Q: What does optB88-vdW give for GaAlInP2As (C2)?
A: The harmonic mean of the directional hole effective masses is 0.195 mₑ.

Task: estimate the rVV10 result for ordered Al1.5Ga0.5Te5 (P1) (remark: doubtful: it relaxed to a cell whose proportions differ from the given one's by over 8%).
Answer: harmonic mean of the directional hole effective masses 0.588 mₑ, Voigt–Reuss–Hill shear modulus 12.96 GPa, Young's modulus (Voigt–Reuss–Hill average) 32.44 GPa, max. Γ phonon freq. (computed cell) 343.4 cm⁻¹, mixing energy relative to Al2Te5 and Ga2Te5 in the C2/m structure 0.455 meV atom⁻¹ and VRH Poisson's ratio 0.251

Q: What does r²SCAN+rVV10 give for SnGeZrF8 (Cm)?
A: The harmonic mean of the directional hole effective masses is 1.433 mₑ.

Q: What does r²SCAN+D3(BJ)-ATM+SOC give for an isolated sheet of ordered InSe0.5S0.5 (P6_3mc) (1 layer thick)?
A: The harmonic mean of the directional hole effective masses is 4.677 mₑ.